{"formula": "CsRbPb2Cl6", "sg": "Pmn21, No. 31", "xc": "DFT-PBEsol", "remark": "without LO-TO splitting", "top zone-centre optical mode [cm^-1]": 220}